Computed values

ordered Sn0.5Ge0.5 (P63mc), Sb_Ge, 5.56% Sb-doped by DFT-PBE => lattice parameter along the a axis 4.421 angstrom, lattice constant c 7.184 angstrom, average distance from the dopant site to its 4 nearest neighbors 2.881 angstrom, change in average atomic volume 1.889 %